Calculated properties

When Ba$_4$Zr$_{27}$InPb$_4$ (Cmm2) is calculated with r²SCAN (remark: the magnetic order is undecided), the max. atomic moment is 0.05 Bohr magnetons, the saturation magnetization is 0.02 T and the abs(P(E$_F$)) is 4 %. We ran r²SCAN on the Li$_4$MgCd$_2$ZnTe$_4$Br$_4$(110) surface (Pmc2$_1$) and found that its surface energy γ is 0.22 J/m2. We ran r²SCAN on Na$_2$CaNi (Cmcm) (remark: the magnetic order is undecided) and found that its net magnetization is 0.00 Bohr magnetons per atom. When ZnBe$_3$Se$_4$ (Amm2) is calculated with a search for surface states (r²SCAN+rVV10) (remark: may differ on a face or cut of like energy), the calculated total extent of surface states into the band gap is 0.24 eV, the calculated extent of occupied surface states into the band gap is 0.00 eV and the calculated intrusion of empty surface bands into the bulk gap is 0.24 eV. We ran r²SCAN+D4 on BiTa$_3$Te$_5$ (Cm) and found that its ΔH$_f$ is -0.30 eV/atom. We ran r²SCAN on MoO3 (P212121) and found that its ΔH$_f$ is -2.06 eV/atom. Measurements on MoO3 (molybdite, Pnma) find a formation enthalpy of -745.2 kJ/mol (298 K). We ran r²SCAN on CaTh(AsO4)2 (I-4) and found that its ΔH$_f$ is -2.55 eV/atom. We ran r²SCAN on Al$_5$Ge (Cmmm) and found that its cell volume per atom is 16.2 Å³/atom. We ran r²SCAN+rVV10 on Th$_9$O$_{10}$Te$_8$ (I4/mmm) and found that its density is 9.57 g/cm3, its energy above the lowest-energy combination of other phases is 7 meV atom⁻¹ and its atomisation energy per atom is 6.99 eV/atom. We ran r²SCAN on the rutile magnesium fluoride(100) surface and found that its surface energy γ is 0.88 J/m2. When MgRuAl$_2$ (Fm$\bar{3}$m) is calculated with r²SCAN, the net magnetization is 0.00 Bohr magnetons per atom. We ran HSE06 on Ti$_5$O(AsO$_4$)$_6$ (P$\bar{3}$1c) and found that its ΔH$_f$ is -2.04 eV/atom. When Ni$_6$Cr$_2$O$_9$ (P$\bar{3}$1m) is calculated with HSE06, the ΔH$_f$ is -1.70 eV/atom. When the Dy$_3$YN$_4$(0001) surface (P6$_3$/mmc) is calculated with r²SCAN, the surface energy γ is 0.98 J/m2. When KSe$_2$ (I4/mcm) is calculated with r²SCAN+rVV10, the cell volume per atom is 30.3 Å³/atom. We ran r²SCAN on the Sc$_3$Hf$_2$N$_5$(10$\bar{1}$10) surface (R$\bar{3}$m) and found that its r²SCAN adsorption energy of H is -0.32 eV.